First-principles data

Compound & Space group & System & Functional & Substitution energy [eV] \\
\hline
orthorhombic ScCuHfS4 & Imma & P_S defect (next to 1 Cu, 1 Hf and 2 Sc), 1 in every 16 substituted & PET-OMat-S (machine-learned potential) & 2.2 \\